r2SCAN run on V2W (space group I4/mmm), (101) surface finished: electron work function = 3.92 eV
r2SCAN+rVV10 run on Nb₃CsO₆ (space group P6̄2m, No. 189) finished: magnetic polarization J = 0.00 T
r2SCAN+rVV10 run on calcium telluride (CaTe) (space group P6₃/mmc, No. 194), (101̄0) facet finished: surface energy γ = 0.39 J m-2
r2SCAN run on (111)-oriented TiCa₂O₄ surface (space group Pbam, No. 55) finished: surface energy γ = 0.89 J m-2
HSE06+D3 run on beryllium selenide (BeSe) (space group P6₃mc, No. 186) finished: volume = 16.4 A^3/atom
r2SCAN run on Au₄Zr₉C₆ (space group R3̄m, No. 166) finished: formation energy per atom = -0.83 eV per atom
r2SCAN run on Zn₂CdPd₃IrLi (space group Cmme, No. 67) finished: volumetric mass density = 11.03 g/cc, energy relative to competing phases = 99 meV per atom, crystal binding energy relative to isolated atoms = 3.52 eV per atom, DOS at the Fermi level = 0.21 per eV per atom
r2SCAN+rVV10 run on PrCsF₄ (space group R3̄m, No. 166) finished: modulus of elasticity in shear = 24 GPa, E = 62 GPa
r2SCAN, of the electrons alone, at long wavelengths run on BiY₃O₆ (space group P1̄, No. 2) finished: refractive index anisotropy (Δn) = 0.086, refractive index n = 2.036
r2SCAN run on InBiLa₂O₇ (space group P4₁22, No. 91) finished: hole self-trapping energy = 0.41 eV, hole polaron level above the VBM = 1.08 eV
r2SCAN run on Ho₂Si₂O₇ (space group P2₁/c, No. 14) finished: bulk modulus B0 = 125 GPa
HSE06 run on AlIn₃S₆ (space group I4₁/amd, No. 141) finished: volume = 22.5 A^3/atom
r2SCAN run on Dy₂O₂CN₂ (space group P3̄m1, No. 164) finished: volumetric mass density = 6.80 g/cc, energy relative to competing phases = -73 meV per atom
r2SCAN+rVV10 run on WTeSe (space group Pnma, No. 62) finished: volume = 23.6 A^3/atom
r2SCAN run on Lu₃Ba₄NaH₆O₆ (space group P2₁/c, No. 14) finished: formation energy per atom = -2.12 eV per atom
r2SCAN (on a learned potential's structures, which DFT didn't relax again where its forces were small, with any size correction from that potential's own relaxations) run on Mg₃Lu₂O₆ (space group Cmc2₁, No. 36), ion: Cu, by: interstitial, directions: 1 finished: interstitial Cu migration barrier along the lowest-energy path = 1.65 eV